| Compound | Space group | Case | Functional | E_vac − EF [eV] |
|---|---|---|---|---|
| TiNb4 (1 0 0) surface | C2/m | 13.4 Å thick | DFT-PBEsol | 3.79 |
| CaScPt2Al (1 0 0) surface | I-4m2 | 8.3 Å thick | DFT-PBEsol | 3.48 |